With r2SCAN+rVV10, we obtain for tetragonal FO5RbSb2 [I4_1md] a density of 5.23 g/cc, a ΔE vs. competing phases of -5 meV atom⁻¹ and a cohesive energy of 4.29 eV per atom.

With r²SCAN, we obtain for LiAlH4 [I-4] a density of 0.68 g/cc, a ΔE vs. competing phases of 42 meV atom⁻¹ and a cohesive energy of 2.60 eV per atom. Measurements on LiAlH4 (P21/c) find a cohesive energy of 1472.7 kJ/mol (298.15 K, atomisation enthalpy at 298 K). Measurements on LiAlH4 (phase not stated) find a density of 0.917 g/cm³ (298 K, monoclinic).

Calculations on monoclinic CoRh2Se4 [C2/m] with r2SCAN+rVV10 yield a density of 7.54 g/cc, a ΔE vs. competing phases of 17 meV atom⁻¹, a cohesive energy of 4.36 eV per atom and a DOS at the Fermi level of 0.04 per eV per atom.

Calculations on double perovskite MnNiO6Y2 with r²SCAN yield a density of 5.97 g/cc, a ΔE vs. competing phases of -41 meV atom⁻¹ and a cohesive energy of 6.18 eV per atom.